DFT results

Compound; Space group; System; Functional; Result
Nb-W-Mo compound Nb4W2Mo3; #164; -; LDA; N(E) within ~0.2 eV of EF 0.520 states/eV per atom
In3Te4; R-3m; +0.75% uniaxial strain along [1-100]; rVV10; "N(E) within ~0.2 eV of EF 0.282 states/eV per atom; strain energy 0.256 meV per atom; uniaxial stress (+ tensile, − compressive) 0.338 GPa"